Computed values

Compound & Case & Method & Remark & C_Q (e²qQ/h) of ¹⁷O [MHz] \\
\hline
am-InGaZnO$_{4}$ & O atom (bonded to 1 In and 2 Ga; to 2 In and 2 Ga without the defect; 3.62 Å from the defect) at interstitial H (charge +1; as a hydroxyl; nearest metals Zn at 2.2 Å, Zn at 2.4 Å, Zn at 2.7 Å, In at 2.7 Å and In at 2.9 Å) & HSE06 on r2SCAN geometries & such values missed their lab check; a learned potential made the glass & -3.36 \\